Simulation summary

We ran DFT (PBEsol) on a Zn2SnAs3(010) slab (Cc) (18.3 Å film) and found that its density of states within about 0.2 eV of the Fermi energy is 0.430 states/eV per atom.
When Sc3ZnAl3Ge2 (P31m) is calculated with HSEsol, the density of states within about 0.4 eV of the Fermi energy is 0.351 states/eV per atom.
We ran r2SCAN meta-GGA on Te substituting for As (site 5 of 7) in In7GaPAs7 (P1) (1 in 14) (remark: doubtful) and found that its b is 7.422 Å.
We ran PET-OMAD-S (machine-learned potential) on Al substituting for As in Ta4C2SbAs (P-6m2) (1 in 4) and found that its substitution energy E_sub is 1.4 eV.
When fluorine on the oxygen site (site 4 of 4) in K6CuSi2O8 (P-1) (1 in 16) is calculated with vdW-DF2, the net spin magnetization integrated over the cell is 1.001 μB and the maximum site-projected spin moment is 0.523 μB.
We ran DFT (PBEsol) on a LaPd4Sn2(001) slab (P4_2/mnm) (4.2 Å film) and found that its calculated energy band gap is 0.0 eV.
We ran SG4 on germanium on the antimony site (next to 1 Ga and 3 In) in In6Ga2As5Sb3 (Pm) (1 in 6) and found that its calculated energy gap between occupied and unoccupied states is 0.000 eV.
When Ga2Al4P3As3 (Cm) is calculated with r2SCAN meta-GGA, the lattice constant a is 20.46 Å, the b is 3.942 Å and the lattice constant c is 6.826 Å.